Simulation summary

4H-SiC, oxygen-oxygen pair (O_C–O_i), polytype 4H, defect charge +2, C position with 4-fold Si coordination at 1.88-1.90 Å
functional: r2SCAN meta-GGA
remark: such values missed their lab check
initial-state C 1s binding-energy shift from the perfect crystal (one atom 2.6 Å from the defect's centre): 2.00 eV
initial-state C 1s binding-energy shift from the perfect crystal (mean over 2 atoms 2.7 Å from the defect's centre): 0.94 eV
initial-state C 1s binding-energy shift from the perfect crystal (mean over 2 atoms 3.0 Å from the defect's centre): 0.89 eV
initial-state C 1s binding-energy shift from the perfect crystal (mean over 2 atoms 3.1 Å from the defect's centre): 1.04 eV
initial-state C 1s binding-energy shift from the perfect crystal (mean over 2 atoms 3.5 Å from the defect's centre, the lower in value of 2 sorts there): 0.70 eV
initial-state C 1s binding-energy shift from the perfect crystal (one atom 3.5 Å from the defect's centre, the higher in value of 2 sorts there): 1.25 eV

diamond (C), substitutional lithium atom (Li_C), q = -3
functional: r2SCAN meta-GGA
remark: such values missed their lab check
initial-state C 1s binding-energy shift from the perfect crystal (mean over 3 atoms 1.7 Å from the defect's centre, the lower in value of 2 sorts there): -5.91 eV
initial-state C 1s binding-energy shift from the perfect crystal (one atom 1.7 Å from the defect's centre, the higher in value of 2 sorts there): -5.85 eV
initial-state C 1s binding-energy shift from the perfect crystal (mean over 11 atoms 2.5 Å from the defect's centre): -2.64 eV